First-principles data

WC gives Ba5Co5O14 (P-3m1) (remark: doubtful: it includes the strain energy of another functional's geometry) a ΔHf of -2.06 eV per atom.
r²SCAN predicts that Co4PtNi3 (R3m) has a ΔHf of 0.03 eV per atom.
r2SCAN-L gives CdHg₆SeTe₆ (Imm2, no. 44) (remark: doubtful: it includes the strain energy of another functional's geometry) a ΔHf of -0.19 eV per atom.
MACE-MPA-0 (machine-learned potential) gives TiRu₄Si₂Ge (Pmmm, no. 47) a ΔHf of -0.63 eV per atom.
vdW-DF-cx predicts that LiAgScAlSe₄ (I4̄, no. 82) has a ΔHf of -1.02 eV per atom.
DFT-LDA gives Nb2Ir2GaSb (I-42d) (remark: doubtful: it includes the strain energy of another functional's geometry) a ΔHf of -0.54 eV per atom.
PET-MAD-S 1.6 (machine-learned potential) gives InS (I4/mcm) a ΔHf of -0.60 eV per atom. Experimentally, InS (Pnnm) has a formation enthalpy of -138.1 kJ/mol, or -0.7157 eV/atom (298.15 K).
mBEEF gives Hf₆Fe₅Ni (Immm, no. 71) (remark: doubtful: it includes the strain energy of another functional's geometry) a ΔHf of -0.34 eV per atom.